Computed values

| Formula | Space group | Case | Theory | Remark | Result |
|---|---|---|---|---|---|
| β-gallium(III) oxide | No. 12 | Ca at the Ga position complexed with Fe at the Ga position, charge -1, spin 5/2, on the Ga site with 6 O at a mean 2.00 Å and the Ga site with 6 O at a mean 2.00 Å, about C1 symmetry, nucleus: O with 3 Ga at 1.85 to 2.11 Å and 1 Fe at 2.08 Å, 2.08 Å from the atom with the most spin | hybrid DFT (HSE06) | - | PAW-sphere p spin population of the atom 0.063 electrons |
| atomic N adsorbed on bare tetragonal SrTiO3(001), TiO2-ended | - | coverage 0.83 per nm² | RPBE-D3//r²SCAN+rVV10 | not checked against measurements; the real surface's reconstruction is left out; a bond of the surface opens | binding energy to the surface (negative if bound) -2.64 eV; binding energy relative to ½ N2 (negative = more stable than ½ N2) 2.41 eV |
| hydroxylated monoclinic ZrO2(-111) surface (4.5 bridging OH/nm²) | - | surface Zr atom (bonded to 8 O; 1.9 Å below the adsorbate-free surface's top heavy atom) beside intact adsorbed Si(OEt)4, coverage 0.75 per nm² | PBEsol ΔSCF on r²SCAN+rVV10 geometries | its lab check passed, but had no case like this; a bond of the surface opens; less sure for a transition metal in a compound | binding energy offset of the zirconium 3d5/2 photoemission peak from the substrate's own peak 0.19 eV |
| CH3OH* → CH3* + OH* on D0₂₃ ZrAl3(110) (Al-terminated) | - | - | rev-vdW-DF2 | not checked against measurements | energy of reaction with all species adsorbed separately -1.79 eV |
| AlN(10-10) with each surface Al terminated by one F and each surface N by one H | - | etch step *AlF + *N + HF(g) + H2O(g) → *AlF-F + *N-H + H2O(g), where F is shared with Al (HF splitting its H-F bond over AlF and N, with H2O as the proton's relay), 0.93 nm² cell | HSE06-D3(BJ)//r²SCAN+rVV10 | not checked against measurements | pre-reaction coadsorption energy of the two molecules (negative values indicate binding) -1.12 eV; energy of the separated products relative to the separated reactants 1.62 eV; ΔE_r for the most favorable site identified (isolated reactants → isolated products) 0.22 eV; E(adsorbed products) − E(separated reactants) 1.00 eV |
| low-density amorphous InGaZnO4 (4.75 g/cm³) | - | O atom (bonded to 1 In, 1 Ga and 2 Zn; 3.11 Å from the defect) at two interstitial H from a split H2 (charge 0; as one H on metal and a hydroxyl; the metals nearest to either H are In at 1.7 Å, Zn at 2.4 Å, Zn at 2.4 Å, In at 2.8 Å and Zn at 3.4 Å) | HSE06 on r²SCAN geometries | such values missed their lab check; a learned potential made the glass; the structure isn't a minimum in HSE06 | nuclear quadrupole coupling constant C_Q of ¹⁷O -2.82 MHz |
| interstitial Zn in amorphous GeO2 | - | charge 0, mean over cells' lowest sites | PBEsol on r²SCAN geometries | not checked against measurements; a learned potential made the glass | formation energy in the Zn-rich limit (bulk Zn reference) -0.31 eV; E_sol vs. isolated Zn atom -1.89 eV |
| HfSiO4 | I41/amd | P on Si's site next to Ti on Hf's site, in its lowest form at each charge | DD-r²SCAN | not checked against measurements | (0/-1) thermodynamic transition level above the valence band edge 6.61 eV; pressure coefficient of ε(0/-1) − E_V 42 meV/GPa; pressure coefficient of E_C − ε(0/-1) -18 meV/GPa |